Simulation summary

compound; space group; case; functional; remark; ε_s
K₂MgGeSe₄; No. 121; (110)-plane biaxial strain: +3.6%, cell clamped out of plane; PBEsol; -; 9.6
Mg₂CdO₃; No. 71; -; r²SCAN; -; 18.3
KRbLi₂Te₂; No. 99; -; r²SCAN; -; 8.1
Ag₂Al₂S₃O; No. 7; -; PBEsol; -; 9.4
KLiBeTe₂; No. 156; -; PBEsol; -; 9.5
delafossite InCuO₂; No. 166; -; r²SCAN; doubtful; 8.2
Ba2Cu3AgO4; C2/m; -; PBEsol; -; 17.1
Cs₂ThPbS₄; No. 10; -; PBEsol; -; 17.2